Computed values

crystal	symmetry	system	method	remark	result
4H-silicon carbide	-	F in an interstitial position complexed with a Mg substitutional on Si	HSE06	another spin is within 0.1 eV	total magnetisation (charge state +1) 2 μB
α-silicon nitride	-	N self-interstitial	r2SCAN with HSE06 band edges	-	(1+/1-) level relative to the valence band maximum 2.38 eV; (1+/1-) level's depth below the conduction band minimum 3.75 eV; (1-/3-) level relative to the valence band maximum 3.82 eV; (1-/3-) level's depth below the conduction band minimum 2.31 eV
OTi₃(0001)	P-31c, trigonal	top layer a half-occupied layer of O, then 3 Ti	r²SCAN	-	mean surface energy γ 1.97 J/m²; directionally averaged mean tensile surface stress f 0.4 N/m
Al₈NiSc₂(100)	P4/mmm, tetragonal	top layer Sc₂NiAl₃, then 5 Al and, on the other side, top layer 5 Al, then Sc₂NiAl₃	r²SCAN	-	mean surface energy γ 1.54 J/m²; directionally averaged mean tensile surface stress f 1.6 N/m